| compound | space group | case | expt. | theory | remark | result |
|---|---|---|---|---|---|---|
| MnHfAs₂O₈ | I4̄m2 | F on the O site (2-fold site), 1 in 24 | - | DD-RSH-CAM | not the ground state | theoretical largest Eg near the Fermi energy 3.177 eV; theoretical electronic gap between occupied and empty levels 3.177 eV; total spin moment per cell 16 μB; highest spin moment of any atom 4.587 μB |
| SnPt₃Se₈ | P2/m | neutral Se-on-Pt antisite (site 3 of 3), 24-atom cell | - | rVV10 | - | electronic DOS in a window of about ±0.4 eV centered on the Fermi energy 0.247 states/eV per atom |
| Na₂Li₂NpO₅ | Cm | - | - | DFT (PBEsol) | - | mean bond length at the Na site for 6-fold coordination 2.358 Å; mean bond length at the Li site for 6-fold coordination 2.296 Å |
| Co7Pt3 | C2/m | (110) surface, 14.0 Å film | - | DFT (PBEsol) | - | work function φ 4.7 eV |
| Bi₂S₂Se (010) | Immm | 11.1 Å film | - | LAK | - | VBM depth below vacuum 5.4 eV |
| CaO₂ (001) | Immm | 6.8 Å film | - | SCAN+rVV10 | - | VBM depth below vacuum 3.9 eV |
| ScAg₈Zn₂ | - | thin film exposing the (110) face, about 8 Å thick (on the ordered crystal's own axes), with Au for the outermost Ag | - | rev-vdW-DF2 | - | electronic DOS in a window of about ±0.2 eV centered on the Fermi energy 0.413 states/eV per atom |
| BaPt₂P₂ | I4/mmm | neutral P-on-Pt antisite, 25-atom cell | - | r²SCAN-L | - | electronic DOS in a window of about ±0.4 eV centered on the Fermi energy 0.356 states/eV per atom |
| TiNb₂Ru₃ (101̄0) | P3̄m1 | 11.4 Å film | - | DFT (PBEsol) | - | work function φ 4.0 eV |
| ordered WS₁.₅Te₀.₅ | Cm | 2D sheet, 3 layers | - | HISS | doubtful | work function φ 6.3 eV |
| beta-NaFeO2-type ZnGeN₂ | - | - | band gap = 3.2 eV | PBEsol0 | - | theoretical band gap Eg 3.9 eV |
| Mg₂Ru₂P | P4/mbm | - | - | r²SCAN+SOC | - | theoretical band gap Eg 0.0 eV |
| Ir2Si | Pnma | Sb substituting for Si, 1 in 8 | - | MS1 | - | electronic DOS in a window of about ±0.4 eV centered on the Fermi energy 0.499 states/eV per atom |
| Nb₂Mo₂O₁₁ | R3̄m | - | - | HSE06+D3(BJ) | - | theoretical largest Eg near the Fermi energy 3.533 eV; theoretical electronic gap between occupied and empty levels 3.533 eV |
| perovskite YbVO₃ (001) | - | 10.3 Å film | - | DFT (PBEsol) | - | average nearest-neighbor distance 1.950 Å; slab thickness between the outermost nuclei 9.564 Å; min. internuclear distance 1.749 Å |
| Y3Ru2Zn | P4/mmm | - | - | r²SCAN+SOC | - | electronic DOS in a window of about ±0.2 eV centered on the Fermi energy 0.611 states/eV per atom |
| L12 TiCo₃ | - | - | - | PBEsol+DMFT | - | largest persistent d-electron local moment in the paramagnet 0.378 μB; largest instantaneous d-shell moment m_inst 1.616 μB; m*/m_band 1.678 |
| AgCu₂AuSn₂ (010) | Cmcm | 6.3 Å film | - | PET-OMat-S (machine-learned potential) | - | surface energy σ 0.5 J m⁻² |
| AgSnBi (112̄0) | R3̄m | 4.5 Å film | - | DFT (PBEsol) | - | work function φ 4.3 eV |
| Hf₃TaMn₄ (110) | P4/mmm | 10.9 Å film | - | DFT (PBEsol) | - | work function φ 4.5 eV |
| Pb₂CdSeTe₂ (112̄0) | P3m1 | 4.4 Å film | - | DFT (PBEsol) | - | surface energy σ 0.2 J m⁻² |
| Si2GeSn | Fmm2 | B substituting for Si, 1 in 16 | - | hybrid DFT (HSE06) | - | theoretical electronic gap between occupied and empty levels 0.000 eV; theoretical largest Eg near the Fermi energy 0.282 eV |
| PdNiAuIn₂ (112̄0) | P3m1 | 8.8 Å film | - | BEEF-vdW | - | theoretical band gap Eg 0.0 eV |
| Sc₃In₃Ga₂N₈ | Cm | - | - | hybrid DFT (HSE06) | - | theoretical largest Eg near the Fermi energy 2.281 eV; theoretical electronic gap between occupied and empty levels 2.281 eV |
| UV2O6 | C2/m | - | - | DFT (PBEsol) | doubtful | theoretical band gap Eg 0.0 eV |
| Rb2CuVS4 | Fddd | (010) surface, 16.6 Å film | - | r²SCAN+D3(BJ)-ATM | - | theoretical minimum direct band gap 0.978 eV |
| GaTaO₄ | I4₁md | - | - | DFT (PBEsol) | - | mean atomic volume 11 Å3/atom |
| PbCdZn₂Se₄ (100) | I4̄ | 15.3 Å film | - | HISS | - | VBM depth below vacuum 5.9 eV |
| MgPd₂ (001) | Pnma | 8.1 Å film | - | DFT (r2SCAN) | - | work function φ 4.0 eV |
| mcbirneyite (Cu₃V₂O₈) | - | (001) surface plane, 6.1 Å film | - | DFT (r2SCAN) | - | highest spin moment of any atom 0.660 μB |
| ordered Hg₀.₅Zn₀.₅Se (110) | I4̄2d | 6.3 Å film | - | hybrid DFT (HSE06) | - | electron affinity χ 4.0 eV |
| Mg₂Al₂S₂Se₃ | - | 2D sheet | - | TPSS | - | electron affinity χ 3.0 eV |